{"formula": "Mg2NbN3", "sg": "C2/m, monoclinic", "xc": "r2SCAN meta-GGA", "net spin moment [μ_B/atom]": 0.00}
{"formula": "UON", "sg": "P4/nmm", "xc": "r2SCAN meta-GGA", "net spin moment [μ_B/atom]": 0.33}
{"formula": "CsLaIrO6", "sg": "P312, trigonal", "xc": "GGA-PBE", "net spin moment [μ_B/atom]": 0.00}
{"formula": "tavorite-type NaFe(SO4)F", "xc": "r2SCAN meta-GGA", "net spin moment [μ_B/atom]": 0.00}
{"formula": "NaCrCl2", "sg": "P2/c, monoclinic", "xc": "r²SCAN+rVV10", "net spin moment [μ_B/atom]": 0.00}
{"formula": "Zr15O2", "sg": "P-3, trigonal", "xc": "GGA-PBEsol", "net spin moment [μ_B/atom]": 0.00}
{"formula": "Ti6O11", "sg": "C2/m, monoclinic", "xc": "r²SCAN+U", "remark": "the magnetic order is undecided", "net spin moment [μ_B/atom]": 0.12}
{"formula": "La4Sn9Ge", "sg": "Amm2, orthorhombic", "xc": "r2SCAN meta-GGA", "net spin moment [μ_B/atom]": 0.00}
{"formula": "SrTmCuTe3", "sg": "Cmcm, orthorhombic", "xc": "GGA-PBE", "remark": "4f moments left out", "net spin moment [μ_B/atom]": 0.00}
{"formula": "Cs2S3", "sg": "Cmc21", "xc": "r²SCAN+rVV10", "net spin moment [μ_B/atom]": 0.00}
{"formula": "AlMoCl6", "sg": "P-31m, trigonal", "xc": "r²SCAN+rVV10", "net spin moment [μ_B/atom]": 0.00}
{"formula": "PtIn2Br6", "sg": "Fm-3m, cubic", "xc": "r²SCAN+rVV10", "net spin moment [μ_B/atom]": 0.00}
{"formula": "Ti3Pt3ZnSb2", "sg": "Imm2, orthorhombic", "xc": "r2SCAN meta-GGA", "net spin moment [μ_B/atom]": 0.00}
{"formula": "Na2LaBiTe4", "sg": "P2/m, monoclinic", "xc": "HSE06+D3", "net spin moment [μ_B/atom]": 0.00}
{"formula": "K2Li2SiO4", "sg": "P-1, triclinic", "xc": "r2SCAN meta-GGA", "net spin moment [μ_B/atom]": 0.00}
{"formula": "LiAgSe", "sg": "P-43m, cubic", "xc": "r2SCAN meta-GGA", "net spin moment [μ_B/atom]": 0.00}
{"formula": "Cs2AlVF6", "sg": "I4/mmm, tetragonal", "xc": "r2SCAN meta-GGA", "net spin moment [μ_B/atom]": 0.40}
{"formula": "CaF2·5H2O", "sg": "C2, monoclinic", "xc": "r²SCAN+D3", "net spin moment [μ_B/atom]": 0.00}
{"formula": "Cs3Mo2F9", "sg": "R3m, rhombohedral", "xc": "r2SCAN meta-GGA", "net spin moment [μ_B/atom]": 0.00}
{"formula": "SbNOF6", "sg": "R3, rhombohedral", "xc": "r2SCAN meta-GGA", "net spin moment [μ_B/atom]": 0.00}
{"formula": "In5P3Te3", "sg": "Pmm2, orthorhombic", "xc": "r²SCAN+rVV10", "net spin moment [μ_B/atom]": 0.00}
{"formula": "Li3CuS2", "sg": "Ibam, orthorhombic", "xc": "r2SCAN meta-GGA", "net spin moment [μ_B/atom]": 0.00}
{"formula": "KGaTeO5", "sg": "P-1, triclinic", "xc": "r2SCAN meta-GGA", "net spin moment [μ_B/atom]": 0.00}
{"formula": "CsSc2Se6", "sg": "Immm, orthorhombic", "xc": "r2SCAN meta-GGA", "net spin moment [μ_B/atom]": 0.00}
{"formula": "Rb2Mn3S4", "sg": "Ibam, orthorhombic", "xc": "GGA-PBE", "net spin moment [μ_B/atom]": 0.00}
{"formula": "Li2FeN2", "sg": "Ibam, orthorhombic", "xc": "r²SCAN+rVV10", "net spin moment [μ_B/atom]": 0.00}
{"formula": "NiCoGeO4", "sg": "Imma, orthorhombic", "xc": "r²SCAN+U", "remark": "the magnetic order is undecided", "net spin moment [μ_B/atom]": 0.00}
{"formula": "AuOCl", "sg": "R-3, rhombohedral", "xc": "r²SCAN+rVV10", "net spin moment [μ_B/atom]": 0.00}
{"formula": "Sc3V2F15", "sg": "Pm, monoclinic", "xc": "r²SCAN+U", "net spin moment [μ_B/atom]": 0.00}
{"formula": "GdTcB4", "sg": "Cmmm, orthorhombic", "xc": "r2SCAN meta-GGA", "net spin moment [μ_B/atom]": 0.00}
{"formula": "IrCuSi", "sg": "Pnma", "xc": "r2SCAN meta-GGA", "net spin moment [μ_B/atom]": 0.00}
{"formula": "RbCoO2", "sg": "C222, orthorhombic", "xc": "r²SCAN+U", "net spin moment [μ_B/atom]": 0.20}